Calculated properties

crystal  symmetry  method  magnetic moment [μ_B/atom]
rubidium tantalum chloride Rb2TaCl6  I4/mmm  r2SCAN+rVV10  0.00
In2GaPuBr6  R3  r2SCAN+rVV10  0.50
Ru2FeGa  Fm-3m  r2SCAN  0.00
BaCaZn intermetallic  I4mm  r2SCAN  0.03
LiGaCr4S8  F-43m  r2SCAN  0.00
CaYMg  P4/nmm  r2SCAN  0.00
NaAg2CuCl6  P1  r2SCAN+U  0.00
Y2FeAl8  P4/mmm  r2SCAN  0.00
ScFeCo4 intermetallic  F-43m  r2SCAN  1.48
Cs2CaPu3O12  P-1  r2SCAN  0.11
MnFe5(PO4)6  P1  r2SCAN+U  0.03
bismuth zinc iron oxide Bi6Zn3Fe4O24  P-1  r2SCAN+U  0.00